Simulation summary

Calculations on Ag diffusion along the Σ17 (410)[001] symmetric tilt grain boundary in fcc Cu with PBEsol (remark: the same calculation in r2SCAN missed its lab check; may depend on the cell's width) yield a barrier to silver migration by an interstitial or interstitialcy mechanism along [001] of 1.11 eV and a barrier to silver migration by an interstitial or interstitialcy mechanism along [1-40] of 2.04 eV.